First-principles data

crystal & case & method & remark & distance from O to its nearest bonded Hf neighbour [Å] & maximum bond distance r_max(O–Hf) [Å] & substrate–adsorbate bond distance d(O–Ge) [Å] \\
\hline
hydroxylated monoclinic HfO2(-111), with 2.3 terminal OH and 2.3 bridging OH per nm² & surface O atom (bonded to 2 Hf, and to Ge of the adsorbate; 0.7 Å below the adsorbate-free surface's top heavy atom) beside reacted GeCl4 (split into Cl3Ge (on Hf and O) and Cl (on Hf)), coverage 0.76 per nm² & r²SCAN+rVV10 & other products may be lower & 2.07 & 2.14 & 1.82 \\